First-principles data

* bare Si(001)-2×1, band of the antisymmetric Ge-H stretch of GeH2 bonded to Ge (one mode per cell) at the reacting site after the step Ge2H6(g) → Ge2H5* + H* (at neighbouring atoms of two dimers in one row (bare Si and bare Si)), 2.4 nm² supercell: r2SCAN+rVV10 (remark: the product may have lower forms) average length of the stretching bonds 1.526 Å, Cartesian interatomic force constant along the bond 16.4 eV/Å²
* cobalt–indium neutral-atom pair in isolation, lowest state found, head-on (180° c.m. scattering), c.m. energies: scalar-relativistic LDA (remark: not checked against measurements) r_min at 1000 eV 0.612 Å, r_min at 3000 eV 0.440 Å